## Ra<sub>2</sub>SrPo<sub>3</sub> (space group P-3m1), (10-10) slab, film thickness 13.1 Å
HISS results
remark: doubtful: the cell's symmetry or starting geometry may have kept it from a lower structure
ionization energy: 4.24 eV

## indium bismuth oxide (InBiO<sub>4</sub>) (space group Cmmm), (010) slab, film thickness 10.6 Å
DFT-HSE06 results
ionization energy: 8.52 eV

## cesium sodium scandium hydride (Cs<sub>2</sub>NaScH<sub>6</sub>) (space group Fm-3m), (110) slab, film thickness 6.3 Å
N12-SX results
ionization energy: 5.15 eV

## BaGaGeH (space group P3m1), (11-20) slab, film thickness 8.6 Å
DFT-HSE06 results
ionization energy: 3.85 eV

## K<sub>2</sub>Ag<sub>2</sub>GeS<sub>4</sub> (space group Fddd), (001) slab, film thickness 15.5 Å
DFT (LDA) results
ionization energy: 5.17 eV

## Cd<sub>2</sub>Hg<sub>3</sub>S<sub>3</sub>Se<sub>2</sub> (space group Imm2), (010) slab, film thickness 6.3 Å
DFT-PBEsol results
ionization energy: 5.40 eV

## francium rubidium niobium telluride (Fr<sub>2</sub>RbNbTe<sub>4</sub>) (space group I-42m), (100) slab, film thickness 18.4 Å
vdW-DF-cx results
remark: doubtful: the cells may differ in a second way, such as a distortion that only some of them made, so their differences needn't come from the stated change
ionization energy: 4.81 eV

## HfS (space group I41md), (110) surface, 13.1 Å film
DFT-r2SCAN results
ionization energy: 2.89 eV